First-principles data

crystal	case	method	remark	result
pristine RuAl(110)	surface Al atom (bonded to 6 Ru and 4 Al, and to Br of the adsorbate; 0.1 Å below the adsorbate-free surface's top heavy atom) beside reacted HBr (split into Br (on Al and Ru) and H (on Ru)), coverage 1.00 per nm²	RPBE ΔSCF on r2SCAN+rVV10 geometries	its lab check passed, but had no case like this; its calibration, in a metal, may not carry over; other products may be lower	Al 2p3/2 XPS peak position on a Fermi-referenced binding-energy scale calibrated with one measured line 72.54 eV
amorphous Al₂O₃ with 7.2 OH groups/nm²	surface Al atom (bonded to 5 O, and to O of the adsorbate; 2.0 Å below the adsorbate-free surface's top heavy atom) beside intact adsorbed BuOH, coverage 0.90 per nm²	HSE06 ΔSCF on r2SCAN+rVV10 geometries	one small patch, and a learned potential made the glass; the surface is metastable, as it has a lower form; its calibration, in a metal, may not carry over	Al 2p3/2 core ionization energy (relative to the vacuum level of the surface with no adsorbate, calibrated using one experimental peak) 79.94 eV